r²SCAN+rVV10 run on isolated Zr(ads) at step B (triangular microfacet) of Ir(111) (remark: this method missed its lab check on barriers; the program warned about an electronic state) finished: E_a for hopping on the upper terrace = 0.371 eV, step-descent barrier by hopping, from the upper step edge = 0.820 eV, Ehrlich-Schwoebel (ES) barrier, hopping mechanism, as descent saddle minus terrace saddle = 0.604 eV, step-down diffusion barrier via atomic exchange, relative to the upper-edge site = 0.733 eV, Ehrlich–Schwöbel barrier via atomic exchange (saddle-point energy at the step minus that on the terrace) = 0.517 eV
RPBE run on lone Ta adatom at a square-microfaceted A step on Pt(111) (remark: the same calculation in r2SCAN+rVV10 missed its lab check on barriers; the adatom is metastable, as it's lower once it enters or rearranges the surface) finished: E_a for hopping on the upper terrace = 0.085 eV, hop barrier for an adatom attached at the step's foot, moving along the step = 0.949 eV, step-descent barrier by hopping, from the upper step edge = 1.326 eV, Ehrlich-Schwoebel (ES) barrier, hopping mechanism, as descent saddle minus terrace saddle = 1.093 eV, step-down diffusion barrier via atomic exchange, relative to the upper-edge site = 0.012 eV, Ehrlich–Schwöbel barrier via atomic exchange (saddle-point energy at the step minus that on the terrace) = -0.221 eV